At the r²SCAN+rVV10 level, iPrOH adsorbed on bare monoclinic HfO2(-111) (coverage 0.76 per nm², intact) shows a shortest O-Hf bond length between adsorbate and surface of 2.21 Å, a shortest O-H···O hydrogen bond length, from the adsorbate's H to the acceptor of 1.50 Å, a largest change in O-H bond length on adsorption of 0.084 Å and a largest change in C-O bond length on adsorption of 0.013 Å.